| Crystal | System | Method | Remark | Result |
|---|---|---|---|---|
| reactant adduct in the vapor-phase ligand-exchange step TaH₃Cl₂ + SiH₄ → TaH₄Cl + SiH₃Cl | singlet | PW6B95-D3(BJ)//ωB97X-D3(BJ) | not checked against measurements | relative enthalpy ΔH at 298 K (isolated reactants taken as zero) -12.7 kJ mol⁻¹ |
| c-elemental silicon | (Sb_Si + Te_Si) complex, charge 0, spin 1/2, about C3v symmetry, nucleus: Si with 4 Si at 2.36 Å, 4.48 Å from the atom with the most spin, mean of 3 alike | PBEsol on HSE06 geometries | the cell is far too small for this state | atomic spin population (Voronoi partitioning) 0.003 electrons |
| polar orthorhombic (Pca21) HfO₂ with La on 9.38% of the cation sites and V on 9.38% of the cation sites | stress-free, one quasi-random Hf26La3V3O64 cell, uniform polarization reversal with oxygen crossing the cation planes, through Pbcm | PBEsol | not checked against measurements; the polar phase is strongly distorted | polarisation switching barrier 123.2 meV per formula unit; energy difference between the reversed and initial states at fixed dopant positions 18.8 meV per formula unit; spontaneous polarisation along c, taken as half the switched charge 83.1 μC/cm2 |
| Ga diffusion along the Σ7 (21-30)[0001] symmetric tilt grain boundary in hcp Ru | - | PBEsol | the same calculation in r2SCAN missed its lab check; may depend on the cell's width | diffusion barrier of the Ga_RuV_Ru pair along [0001] 2.02 eV; Ga interstitial(cy) migration barrier along [0001] 1.17 eV; Ga interstitial(cy) migration barrier along [4-510] 3.47 eV |